## Nb2Cu3Sb4 (P63/mmc)
r2SCAN meta-GGA results
mean formation energy of a set of vacancies: 0.95 eV

## face-centered cubic gold
r2SCAN meta-GGA results
mean formation energy of a set of vacancies: 0.46 eV